Simulation summary

Zr2N in P42/mnm, #136, (301) facet | r2SCAN | surface energy per unit area: 2.21 J/m²
Zr2Al3 in Fdd2, #43, (101) facet | r2SCAN | surface energy per unit area: 1.87 J/m²
Ta6Zn7 in R-3m, #166, (02-21) facet | r2SCAN | surface energy per unit area: 2.43 J/m²
Ni2PdS4 in Imma, (001) surface | r2SCAN+rVV10 | surface energy per unit area: 0.89 J/m²
Nb5Si3B in P63/mcm, (21-30) surface | r2SCAN | surface energy per unit area: 2.50 J/m²
AgZn3InS5 in P1, #1, (01-1) facet | r2SCAN | surface energy per unit area: 0.45 J/m²
Ca2V3O8 in C2/m, #12, (31-1) facet | r2SCAN | surface energy per unit area: 0.64 J/m²
10H-ZnS in P63mc, (11-22) surface | r2SCAN | surface energy per unit area: 0.70 J/m²